Simulation summary

bare Ru(0001), reaction Ru(EtCp)2 → C14H17Ru* + H* (by C-H scission; Ru(EtCp)2 = bis(ethylcyclopentadienyl)ruthenium) at a full inhibitor layer of methoxytrimethylsilane (bound by SiMe3(OMe) → SiC4H11O* + ½ H2; 2.5 per nm²), less one molecule per cell,, 1.57 nm² cell, gas at 10 Pa; transition-state theory on r2SCAN+rVV10 (remark: not checked against measurements; a higher saddle may lie on the way; with estimated vibrations); Arrhenius activation energy for reaction from the adsorbed state (250 °C): 0.52 eV; log10 of the attempt frequency for reaction from the adsorbed state in s⁻¹ at 250 °C: 12.8; log10 of the rate constant from the adsorbed state in s⁻¹ at 250 °C: 7.8; log10 of the reverse rate constant in s⁻¹ at 250 °C: 5.9; log10 of the reactive sticking probability at 250 °C: -0.9